DFT results

* cubic indium(III) oxide, Si substitutional on In paired with a N substitutional on O (Si_{In}–N_{O}), charge 0, C1 symmetry, local vibrational mode: the highest of 7 found about its light atoms, shared by the defect's Si and N: r2SCAN (remark: the structure may be metastable in r2SCAN) kinetic energy distribution (KED) fraction for the N atom in the defect 0.76, kinetic energy distribution (KED) fraction for the Si atom in the defect 0.20, angle between ⟨111⟩ and the displacement of the defect N atom 4 deg
* monoclinic HfO2 (P21/c), W on Hf's site, charge -1, spin 3/2, about C1 symmetry, nucleus: W with 7 O at 2.03 to 2.72 Å, part of the defect and with the most spin: HSE06 (remark: transition-metal guests' couplings missed their lab check; much of the isotropic part may be the PAW potential's error; the PAW potential made test molecules' isotropic parts too large; the orbital term is left out, and may be large; the isotropic part lacks core polarization; in a test radical the isotropic part was over 25% off the all-electron value) tungsten-183 isotropic HFCC -171 MHz
* InGaZnO₄ (amorphous, low density, 5.24 g/cm³), Zn atom (bonded to 4 O; 2.85 Å from the defect) at interstitial H (charge +1; as a hydroxyl; nearest metals Ga at 2.4 Å, Ga at 2.5 Å, Zn at 2.9 Å, Zn at 3.1 Å and Ga at 3.2 Å): r2SCAN (remark: not checked against measurements; a learned potential made the glass; without the cell's charged background, about 0.2 eV higher per unit of positive charge; with the core hole its sign may differ) initial-state contribution to the Zn 1s binding energy shift from the average over Zn atoms in the defect-free film -0.09 eV, defect-induced initial-state shift in the Zn 1s binding energy of the same atom -0.01 eV
* column-ordered In-substituted AlN (25% of cations, whole columns along c) in the layered hexagonal structure with the buckling fixed at zero, relaxed lattice, Al₃₆In₁₂N₄₈ simulation cell: r2SCAN (remark: the same calculation in HSE06 missed its lab check) calculated band gap (counting any defect levels) 2.14 eV
* low-cristobalite SiO₂(101) carrying 4.9 single silanol (≡Si–OH) sites per nm², etch step (*O)2SiF2 + CH3F(g) → (*O)SiF3 + *OCH3 (CH3F breaking the Si-O back bond; once the site has reacted with 1 HF), in-plane cell area of 1.63 nm²: r²SCAN+rVV10 calculated Eg of the thin slab before reaction, surface states included 6.62 eV, calculated HOMO–LUMO gap of the thin slab at the transition state, including surface states 2.66 eV, calculated HOMO–LUMO gap of the thin slab with the reaction products adsorbed, including surface states 6.45 eV
* Pd₉Si₂ (Pnma, No. 62): rev-vdW-DF2 (remark: counts from a falsely ferromagnetic state of an element) E_form -0.43 eV/atom
* NH₂ adsorbed on the Ru (0001) facet: optB88-vdW//rev-vdW-DF2 (remark: the same calculation in rev-vdW-DF2 missed its lab check) formation energy referenced to gas-phase NH₃ and H₂ -0.73 eV
* one W atom on free-standing monolayer 1H-MoS2 with Nb in place of one Mo, where it lands: r²SCAN+rVV10 Bader effective charge of W, positive for electron loss 0.90 e, Hirshfeld atomic spin moment, W 3.30 μB, total spin magnetic moment 5 μB, shortest W–S interatomic distance 2.29 Å, shortest W–Nb interatomic distance 2.92 Å
* reaction Ti(N(CH3)2)2(C2H4)Cl* → Ti(N(CH3)2)2Cl* + C2H4* on Al-terminated Al3Ti(110): harmonic transition-state theory on r²SCAN+rVV10//rev-vdW-DF2 (remark: the same calculation in rev-vdW-DF2 missed its lab check on barriers; DFT didn't follow the whole path) log10 kf(200 °C) in s⁻¹ 6.7, log10 kf(300 °C) in s⁻¹ 7.8, log10 kf(400 °C) in s⁻¹ 8.6, log₁₀(k_−1/s⁻¹), reverse step, per site with θ = 1 for each reacting adsorbate, T = 300 °C 5.6
* gas-phase electron-impact dissociative ionization e + IrH₂Cl → IrHCl⁺ + H + 2e: PBE0-D3(BJ)//ωB97X-D3(BJ) (remark: not checked against measurements) thermochemical threshold Eth(0 K) 11.99 eV
* the gas-phase ion-pair formation e⁻ + C3H6 → CH3CCH2⁺ + H⁻ + e⁻, parent molecule: propene: r²SCAN-D4//ωB97X-D3(BJ) (remark: not checked against measurements) thermochemical threshold Eth(0 K) 11.16 eV
* clean (111) surface of iridium, surface Ir atom (bonded to H and 9 Ir, and to Si of the adsorbate; 0.2 Å above the adsorbate-free surface's top heavy atom) beside reacted SiHMe3 (split into C3H9Si (on Ir) and H (on Ir)), adsorption density 0.98 nm⁻²: r²SCAN+rVV10 (remark: other products may be lower) d_Ir-H 1.80 Å, minimum bond distance r_min(Ir–Ir) 2.69 Å, length of the longest iridium–iridium bond 2.82 Å, d(Ir–Si_ads) 2.43 Å